Simulation summary

Calculations on monoclinic Ni3Pt (space group #10) (pressurized to 12 GPa) with GGA-PBE yield an atomic volume of 11.8 Å³ per atom.